LiAgI2 (R-3m, No. 166); HSE06 hybrid DFT; theoretical band-gap energy 3.3 eV
threefold-coordinated F in 2.1 nm HfO2 on 1.6 nm SiO2 with a +0.25 V dipole; HSE06 trap levels in multiphonon rate equations with Poisson's equation; log₁₀ of the Vth drift in mV -0.622
3C-SiC, doped with 10^17 cm⁻³ Al, grown at 1600 °C with anion share 1; HSE06 defect energies in mass action (remark: in holes, at the solubility limit); log₁₀ of the upper limit on doping in cm⁻³ 19.37
Ba3Ag4S5 (R-3m, No. 166); r²SCAN+rVV10; total magnetic moment per atom 0.0 μ_B/atom
Ti5Nb5Ge6 (Amm2, No. 38); r2SCAN meta-GGA; average volume per atom 16 Å³/atom
IrPdCu6 (Fm-3m, No. 225); r2SCAN meta-GGA; heat of formation 0.0 eV per atom
ZrNi2Te (Fm-3m, No. 225); DFT (PBE); heat of formation -0.2 eV per atom
Sc2Ni2In (P4/mbm, No. 127), (201) surface; PET-MAD (on structures that it relaxed, not DFT); dissociative adsorption barrier of gas-phase N2 (MLIP, on MLIP-relaxed structures) 0.00 eV; dissociation barrier of adsorbed N2 (MLIP, on MLIP-relaxed structures) 0.91 eV
β-ZrNBr, (0001) surface; r²SCAN+rVV10; semilocal ionization energy 6.27 eV; χ (semilocal DFT) 4.58 eV
+0.6%-strained Si containing 1×10¹⁶ B atoms/cm³; VASP (PBEsol) (remark: the next with an even envelope); energy separation to the next level 24.9 meV
Tl2Zn3Se4 (Amm2, No. 38); r²SCAN+rVV10; total magnetic moment per atom 0.0 μ_B/atom
AuAlO2 (R-3m, No. 166), (01-15) surface; r2SCAN meta-GGA; E_vac − EF 5.2 eV
Si: silicon with 1 C, 1 O and 2 Si added, structure 3d2fd2; r2SCAN meta-GGA; net change in energy since the start -0.42 eV
AlB2-type ScB2, (10-11) surface; DFT (PBE); specific surface energy 2.3 J/m2
GdCoGe (Pnma, No. 62), (010) surface; RPBE; ΔE_N (RPBE) -0.76 eV
CoBe7Al4 (R-3m, No. 166); r2SCAN meta-GGA; theoretical density 3.11 g/cm^3; energy above the convex hull of competing phases 37 meV per atom; cohesive energy 3.93 eV per atom; D(EF) 0.21 per eV per atom